| Compound | Space group | experiment | Functional | Result |
|---|---|---|---|---|
| KBH4 | R-3m | KBH4 (Fm-3m): density 1.177 g/cm³ | DFT (r2SCAN) | energy above hull 0.0 meV/atom; cohesive energy 3.18 eV/atom; density 1.25 g/cm³ |
| monoclinic Bi2Ti8Sb | C2/m, No. 12 | - | DFT (r2SCAN) | states at Fermi level with spin-orbit coupling 0.44 per eV per atom |